Simulation summary

Q: What does r2SCAN give for a sheet of Ga2SeS (-1% biaxial strain in its plane)?
A: The computed electronic band gap is 2.7 eV.

Task: estimate the PBE result for Hg4Sn2S5Te (#156) (at 0.5 GPa).
Answer: computed electronic band gap 0.0 eV

Q: What does r2SCAN give for Li2NbSbO6 (R3) (R3 order with 46% unlike pairs)?
A: The computed electronic band gap is 3.6 eV.

Q: What does HSE06@PBE give for GeSi5 (#156) (-1% biaxial strain in the (0001) plane)?
A: The computed electronic band gap is 0.9 eV.